| Crystal | Space group | Case | Method | Calculated bandgap energy [eV] |
|---|---|---|---|---|
| trigonal HfSiC2 | P3m1 | P3m1 chemical order, 25% hetero-pairs | PBEsol | 1.02 |